DFT results

crystal, symmetry, method, remark, energy of mixing from Te and Se in the P3121 structure [meV/atom]
TeSe, C2, GGA-PBEsol, doubtful, -18.63